First-principles data

HSE06 run on TaMo(110) slab (#99), t_film = 4.5 Å (remark: doubtful: it includes the strain energy of another functional's geometry) finished: E_surf = 3.05 J m-2
r²SCAN run on Pb3SeTe2(010) slab (#59), t_film = 6.4 Å finished: E_surf = 0.15 J m-2
r²SCAN+SOC run on LiRaAgAs2(100) slab (#119), t_film = 6.9 Å finished: E_surf = 0.74 J m-2
HSE06 run on Fe2CoPtNi2(110) slab (#99), t_film = 5.5 Å (remark: doubtful: it includes the strain energy of another functional's geometry) finished: E_surf = 1.76 J m-2